B1WC gives Sc2Ag2Ti2Se7S in Cm (remark: doubtful: it includes the strain energy of another functional's geometry) an energy of mixing ΔE$_{mix}$ (reference states: ScAgTiS$_4$ and ScAgTiSe$_4$, both in space group Imma) of 3.685 meV/atom.